Computed values

When CaSnWO6 (P-31c) is calculated with r²SCAN, the 298 K rms displacement ⟨u_c²⟩^(1/2) of oxygen atoms is 0.093 angstrom and the O RMS displacement ⊥ c at 298 K is 0.088 angstrom. We ran r²SCAN on Cs₂HAsO₄·2H₂O (P2₁/c) and found that its square root of the a-axis mean-square displacement of Cs at 298 K is 0.177 angstrom, its root mean square displacement (RMSD) of Cs along the crystallographic b axis at 298 K is 0.155 angstrom, its 298 K rms displacement ⟨u_c²⟩^(1/2) of cesium atoms is 0.185 angstrom, its square root of the a-axis mean-square displacement of H at 298 K is 0.197 angstrom, its root mean square displacement (RMSD) of H along the crystallographic b axis at 298 K is 0.191 angstrom and its 298 K rms displacement ⟨u_c²⟩^(1/2) of hydrogen atoms is 0.209 angstrom. We ran r²SCAN on BaLa2IrO6(O2) (P2/m) and found that its square root of the a-axis mean-square displacement of Ir at 298 K is 0.071 angstrom, its root mean square displacement (RMSD) of Ir along the crystallographic b axis at 298 K is 0.055 angstrom, its 298 K rms displacement ⟨u_c²⟩^(1/2) of iridium atoms is 0.066 angstrom, its square root of the a-axis mean-square displacement of O at 298 K is 0.086 angstrom, its root mean square displacement (RMSD) of O along the crystallographic b axis at 298 K is 0.093 angstrom and its 298 K rms displacement ⟨u_c²⟩^(1/2) of oxygen atoms is 0.088 angstrom. We ran r2SCAN+U on SnIn₂CoO₆ (R3) and found that its 298 K rms displacement ⟨u_c²⟩^(1/2) of cobalt atoms is 0.081 angstrom, its Co RMS displacement ⊥ c at 298 K is 0.068 angstrom, its 298 K rms displacement ⟨u_c²⟩^(1/2) of indium atoms is 0.070 angstrom, its In RMS displacement ⊥ c at 298 K is 0.062 angstrom, its 298 K rms displacement ⟨u_c²⟩^(1/2) of tin atoms is 0.063 angstrom and its Sn RMS displacement ⊥ c at 298 K is 0.058 angstrom. When Ca3Al3N5 (P-1) is calculated with r²SCAN, the square root of the a-axis mean-square displacement of N at 298 K is 0.076 angstrom, the root mean square displacement (RMSD) of N along the crystallographic b axis at 298 K is 0.083 angstrom and the 298 K rms displacement ⟨u_c²⟩^(1/2) of nitrogen atoms is 0.078 angstrom. We ran r²SCAN on Sc₂SeS₂ (Immm) and found that its square root of the a-axis mean-square displacement of Sc at 298 K is 0.083 angstrom, its root mean square displacement (RMSD) of Sc along the crystallographic b axis at 298 K is 0.084 angstrom, its 298 K rms displacement ⟨u_c²⟩^(1/2) of scandium atoms is 0.095 angstrom, its square root of the a-axis mean-square displacement of Se at 298 K is 0.076 angstrom, its root mean square displacement (RMSD) of Se along the crystallographic b axis at 298 K is 0.169 angstrom and its 298 K rms displacement ⟨u_c²⟩^(1/2) of selenium atoms is 0.082 angstrom. When K₃CuC₄N₄ (R3c) is calculated with r²SCAN, the 298 K rms displacement ⟨u_c²⟩^(1/2) of nitrogen atoms is 0.183 angstrom and the N RMS displacement ⊥ c at 298 K is 0.199 angstrom. We ran r²SCAN on AgLaO₃ (Pbcm) and found that its square root of the a-axis mean-square displacement of O at 298 K is 0.093 angstrom, its root mean square displacement (RMSD) of O along the crystallographic b axis at 298 K is 0.090 angstrom and its 298 K rms displacement ⟨u_c²⟩^(1/2) of oxygen atoms is 0.080 angstrom. When AuCaAs (P6₃/mmc) is calculated with r²SCAN, the 298 K rms displacement ⟨u_c²⟩^(1/2) of calcium atoms is 0.100 angstrom, the Ca RMS displacement ⊥ c at 298 K is 0.115 angstrom, the 298 K rms displacement ⟨u_c²⟩^(1/2) of gold atoms is 0.128 angstrom, the Au RMS displacement ⊥ c at 298 K is 0.105 angstrom, the 298 K rms displacement ⟨u_c²⟩^(1/2) of arsenic atoms is 0.141 angstrom and the As RMS displacement ⊥ c at 298 K is 0.092 angstrom. When CeH2CP2O6 (C2/m) is calculated with r2SCAN+U, the square root of the a-axis mean-square displacement of C at 298 K is 0.113 angstrom, the root mean square displacement (RMSD) of C along the crystallographic b axis at 298 K is 0.077 angstrom, the 298 K rms displacement ⟨u_c²⟩^(1/2) of carbon atoms is 0.090 angstrom, the square root of the a-axis mean-square displacement of P at 298 K is 0.091 angstrom, the root mean square displacement (RMSD) of P along the crystallographic b axis at 298 K is 0.072 angstrom and the 298 K rms displacement ⟨u_c²⟩^(1/2) of phosphorus atoms is 0.080 angstrom. We ran r²SCAN on D0a Ni₃Ta and found that its square root of the a-axis mean-square displacement of Ta at 298 K is 0.059 angstrom, its root mean square displacement (RMSD) of Ta along the crystallographic b axis at 298 K is 0.058 angstrom, its 298 K rms displacement ⟨u_c²⟩^(1/2) of tantalum atoms is 0.058 angstrom, its square root of the a-axis mean-square displacement of Ni at 298 K is 0.067 angstrom, its root mean square displacement (RMSD) of Ni along the crystallographic b axis at 298 K is 0.065 angstrom and its 298 K rms displacement ⟨u_c²⟩^(1/2) of nickel atoms is 0.066 angstrom. We ran r2SCAN+rVV10 on Ca₄Se₃S (P4/mmm) and found that its 298 K rms displacement ⟨u_c²⟩^(1/2) of calcium atoms is 0.093 angstrom, its Ca RMS displacement ⊥ c at 298 K is 0.094 angstrom, its 298 K rms displacement ⟨u_c²⟩^(1/2) of selenium atoms is 0.088 angstrom, its Se RMS displacement ⊥ c at 298 K is 0.087 angstrom, its 298 K rms displacement ⟨u_c²⟩^(1/2) of sulfur atoms is 0.088 angstrom and its S RMS displacement ⊥ c at 298 K is 0.094 angstrom. When TlSr2NbO6 (P21/c) is calculated with r²SCAN, the square root of the a-axis mean-square displacement of Nb at 298 K is 0.063 angstrom, the root mean square displacement (RMSD) of Nb along the crystallographic b axis at 298 K is 0.063 angstrom, the 298 K rms displacement ⟨u_c²⟩^(1/2) of niobium atoms is 0.063 angstrom, the square root of the a-axis mean-square displacement of O at 298 K is 0.095 angstrom, the root mean square displacement (RMSD) of O along the crystallographic b axis at 298 K is 0.098 angstrom and the 298 K rms displacement ⟨u_c²⟩^(1/2) of oxygen atoms is 0.098 angstrom. We ran r²SCAN on Cs₃B₁₂H₁₂Cl (R3̄m) and found that its 298 K rms displacement ⟨u_c²⟩^(1/2) of chlorine atoms is 0.185 angstrom and its Cl RMS displacement ⊥ c at 298 K is 0.173 angstrom. When Mo₂K₃O₇Br (P6₃/mmc) is calculated with r²SCAN, the 298 K rms displacement ⟨u_c²⟩^(1/2) of potassium atoms is 0.172 angstrom, the K RMS displacement ⊥ c at 298 K is 0.169 angstrom, the 298 K rms displacement ⟨u_c²⟩^(1/2) of molybdenum atoms is 0.097 angstrom, the Mo RMS displacement ⊥ c at 298 K is 0.128 angstrom, the 298 K rms displacement ⟨u_c²⟩^(1/2) of oxygen atoms is 0.152 angstrom and the O RMS displacement ⊥ c at 298 K is 0.191 angstrom. When TlCsBr₄ (P2₁2₁2₁) is calculated with r2SCAN+rVV10, the square root of the a-axis mean-square displacement of Cs at 298 K is 0.211 angstrom, the root mean square displacement (RMSD) of Cs along the crystallographic b axis at 298 K is 0.210 angstrom, the 298 K rms displacement ⟨u_c²⟩^(1/2) of cesium atoms is 0.187 angstrom, the square root of the a-axis mean-square displacement of Tl at 298 K is 0.175 angstrom, the root mean square displacement (RMSD) of Tl along the crystallographic b axis at 298 K is 0.189 angstrom and the 298 K rms displacement ⟨u_c²⟩^(1/2) of thallium atoms is 0.172 angstrom. When GaIrTh (P6̄2m) is calculated with r²SCAN, the 298 K rms displacement ⟨u_c²⟩^(1/2) of thorium atoms is 0.073 angstrom, the Th RMS displacement ⊥ c at 298 K is 0.073 angstrom, the 298 K rms displacement ⟨u_c²⟩^(1/2) of iridium atoms is 0.071 angstrom, the Ir RMS displacement ⊥ c at 298 K is 0.086 angstrom, the 298 K rms displacement ⟨u_c²⟩^(1/2) of gallium atoms is 0.075 angstrom and the Ga RMS displacement ⊥ c at 298 K is 0.086 angstrom. When WY₆O₁₂ (R3̄) is calculated with r²SCAN, the 298 K rms displacement ⟨u_c²⟩^(1/2) of yttrium atoms is 0.065 angstrom, the Y RMS displacement ⊥ c at 298 K is 0.068 angstrom, the 298 K rms displacement ⟨u_c²⟩^(1/2) of tungsten atoms is 0.056 angstrom, the W RMS displacement ⊥ c at 298 K is 0.055 angstrom, the 298 K rms displacement ⟨u_c²⟩^(1/2) of oxygen atoms is 0.077 angstrom and the O RMS displacement ⊥ c at 298 K is 0.080 angstrom. When CrWO3 (P21/c) is calculated with r2SCAN+U, the square root of the a-axis mean-square displacement of Cr at 298 K is 0.064 angstrom, the root mean square displacement (RMSD) of Cr along the crystallographic b axis at 298 K is 0.056 angstrom, the 298 K rms displacement ⟨u_c²⟩^(1/2) of chromium atoms is 0.065 angstrom, the square root of the a-axis mean-square displacement of W at 298 K is 0.057 angstrom, the root mean square displacement (RMSD) of W along the crystallographic b axis at 298 K is 0.053 angstrom and the 298 K rms displacement ⟨u_c²⟩^(1/2) of tungsten atoms is 0.057 angstrom. When AgAuGa2Te4 (I-4) is calculated with r2SCAN+rVV10, the 298 K rms displacement ⟨u_c²⟩^(1/2) of tellurium atoms is 0.135 angstrom and the Te RMS displacement ⊥ c at 298 K is 0.122 angstrom. We ran r²SCAN on IrGd₂O₆ (P2₁2₁2₁) and found that its square root of the a-axis mean-square displacement of O at 298 K is 0.088 angstrom, its root mean square displacement (RMSD) of O along the crystallographic b axis at 298 K is 0.089 angstrom and its 298 K rms displacement ⟨u_c²⟩^(1/2) of oxygen atoms is 0.084 angstrom. When FeAgO₂ (C2/c) is calculated with r2SCAN+U, the square root of the a-axis mean-square displacement of O at 298 K is 0.079 angstrom, the root mean square displacement (RMSD) of O along the crystallographic b axis at 298 K is 0.079 angstrom and the 298 K rms displacement ⟨u_c²⟩^(1/2) of oxygen atoms is 0.081 angstrom. We ran r²SCAN on ScLu₁₅O₂₄ (C2) and found that its square root of the a-axis mean-square displacement of Lu at 298 K is 0.061 angstrom, its root mean square displacement (RMSD) of Lu along the crystallographic b axis at 298 K is 0.061 angstrom, its 298 K rms displacement ⟨u_c²⟩^(1/2) of lutetium atoms is 0.060 angstrom, its square root of the a-axis mean-square displacement of Sc at 298 K is 0.063 angstrom, its root mean square displacement (RMSD) of Sc along the crystallographic b axis at 298 K is 0.063 angstrom and its 298 K rms displacement ⟨u_c²⟩^(1/2) of scandium atoms is 0.063 angstrom. We ran r²SCAN on BaGe₄O₉ (P321) and found that its 298 K rms displacement ⟨u_c²⟩^(1/2) of barium atoms is 0.116 angstrom, its Ba RMS displacement ⊥ c at 298 K is 0.089 angstrom, its 298 K rms displacement ⟨u_c²⟩^(1/2) of germanium atoms is 0.065 angstrom, its Ge RMS displacement ⊥ c at 298 K is 0.069 angstrom, its 298 K rms displacement ⟨u_c²⟩^(1/2) of oxygen atoms is 0.091 angstrom and its O RMS displacement ⊥ c at 298 K is 0.088 angstrom.